DFT results

Calculations on Cu$_{2}$HfP$_{2}$ [C2/m, No. 12] with PET-OMat-S (machine-learned potential) yield a volume of 15.4 Å³/atom. With PBEsol, we obtain for Co4Ni4Cu5Ru [Pm] a volume of 11.0 Å³/atom.